Simulation summary

Crystal	Space group	Method	Result
orthorhombic CaCuPu₂O₈	Cmmm	r²SCAN	Cu atomic magnetic moment μ(Cu) -0.69 Bohr magnetons; Pu atomic magnetic moment μ(Pu) 1.90 Bohr magnetons
tetragonal Ti₅Mn₂Ga	I4/mmm	r²SCAN	Mn atomic magnetic moment μ(Mn) -0.79 Bohr magnetons; Ga atomic magnetic moment μ(Ga) -0.06 Bohr magnetons